crystal  symmetry  method  volume per atom [Å³ per atom]
Ba1 Ca3 O4  Pm-3m  SevenNet-l3i5 (machine-learned potential)  16.7